Calculated properties

When Be$_{3}$CdTe$_{4}$ in P$\bar{4}$3m, #215 is calculated with GFN1-xTB (tight binding), the lowest optical phonon frequency at Γ (imaginary shown as negative) is 74.47 cm⁻¹.